First-principles data

r2SCAN+rVV10 gives Be-doped rock-salt MgO (4 Be replacing Mg in 16 formula units) (one SQS, (111)-oriented film, in-plane lattice fixed to that of VN, space group P1, pseudocubic a ≤ b ≤ c) (remark: this method missed its lab check; for one orientation of the dopants; the film keeps a shear from its dopants' order; r2SCAN+rVV10 missed a lab check of how strain shifts anatase's soft mode) a soft-mode frequency (E ∥ a) of 487 cm⁻¹ and a fraction of the c-axis ionic permittivity due to the soft mode of 0.10.